Calculated properties

Ca2Pt3Zn [R-3m], neutral vacant Zn site (Vac(Zn)), 24-atom host supercell; LDA; density of states within about 0.4 eV of the Fermi energy: 0.425 states/eV per atom
Ta5Ti2C7 [R-3m], Si-on-C substitution (Si(C)) (site 1 of 4), x_Si = 14.3%; PBEsol+DMFT; largest paramagnetic-state d-shell local moment at long times: 0.037 μB; largest unscreened (instantaneous) d-shell local moment: 1.497 μB
Zr3CoRuSn3 [P-62c]; TM (remark: doubtful: it includes the strain energy of another functional's geometry); energy of mixing ΔE_mix (reference states: Zr3Co2Sn3 and Zr3Ru2Sn3, both in space group P-62m): 7.926 meV atom⁻¹
Ba2MgH6 [Fm-3m], Sb substituting for Mg, 1 in 8; SCAN+rVV10; cell spin magnetic moment: 1 μB; highest spin magnetic moment among all atomic sites: 0.113 μB
Sr2AuN (010) [P2_1/m], 7.8 Å thin film; r2SCAN; EA: 2.7 eV
Sc4Zn3Al (11-20) [R-3m], 7.0 Å thin film; HSE12; density of states within about 0.2 eV of the Fermi energy: 0.577 states/eV per atom
MoIr2Co [Cmcm]; LDA; density of states within about 0.4 eV of the Fermi energy: 0.853 states/eV per atom
Sc6Co3As2P [C2]; r2SCAN; average distance between As and its 9 nearest neighbours: 2.696 Å; average distance between P and its 9 nearest neighbours: 2.647 Å
Sc5Hf3N8 [R-3m], S-on-N substitution (S(N)) (next to 3 Hf and 3 Sc), 1/16 substitution; r2SCAN; density of states within about 0.4 eV of the Fermi energy: 0.223 states/eV per atom
Pb3MgZnSn3S8 [Cm]; r2SCAN; electron effective mass m*: 0.31 m_e
ZrCd3 [Pm-3m], (111) surface, 7.5 Å film; TM; WF: 3.8 eV
Ru5Ni3 [P-6m2]; r2SCAN; cell volume per atom: 13 Å³ per atom
KTlCl4 (001) [I4_1/a], 11.3 Å thin film; HSE06; calculated E_gap: 4.1 eV
AgCu7 [Fmmm], Au substituting for Cu (site 2 of 3), 1 in 28; PBEsol; density of states within about 0.4 eV of the Fermi energy: 0.296 states/eV per atom
Hf2Ge [I4/mcm], Cr-on-Ge substitution (Cr(Ge)), 1/8 substitution; r2SCAN; lattice constant a: 6.600 Å; c lattice constant: 5.296 Å; ⟨dNN⟩ (dopant site, 10-fold coordination): 2.789 Å; per-atom volume change ΔV/V0: 0.695 %
CoCu2Al2 [R3m]; PBEsol+DMFT; largest paramagnetic-state d-shell local moment at long times: 0.476 μB; largest unscreened (instantaneous) d-shell local moment: 1.487 μB
Y2HfC3 [C2/m]; OFR2; density of states within about 0.4 eV of the Fermi energy: 0.621 states/eV per atom
CaMgLa2 [P4/mmm], Sr-on-Ca substitution (Sr(Ca)), 1/8 substitution; rMS-RPBEl; density of states within about 0.4 eV of the Fermi energy: 1.182 states/eV per atom
FeSb2Se4 [P-1], Br-on-Se substitution (Br(Se)) (site 2 of 4), 1/16 substitution; PBEsol (remark: not the ground state; doubtful: the cells may differ in a second way, such as a distortion that only some of them made, so their differences needn't come from the stated change); mean shortest interatomic distance from the doping site: 2.465 Å; per-atom volume change ΔV/V0: 6.160 %
Ir4Co5 (110) [I4/mmm], 11.0 Å thin film; PET-OMat-S (machine-learned potential); surface energy: 2.7 J/m2
HfZrS2Se2, Bi-on-Zr substitution (Bi(Zr)) in a sheet, x_Bi = 16.7%; mBEEF; WF: 6.7 eV
Pd2NiSb6 (11-20) [P-31m], 13.2 Å thin film; MACE-MPA-0 (machine-learned potential); surface energy: 0.6 J/m2
L10 VIr [P4/mmm], Ge-on-Ir substitution (Ge(Ir)), 1/16 substitution; r2SCAN; lattice constant a: 2.721 Å; c lattice constant: 3.686 Å; ⟨dNN⟩ (dopant site, 12-fold coordination): 2.721 Å; per-atom volume change ΔV/V0: 0.048 %
HgCr2Se4 [I41/amd], Au substituting for Hg, 1 in 4; r2SCAN+rVV10; density of states within about 0.4 eV of the Fermi energy: 0.213 states/eV per atom; spin polarisation near the Fermi level: 48.01 %; cell spin magnetic moment: 23.19 μB; highest spin magnetic moment among all atomic sites: 3.065 μB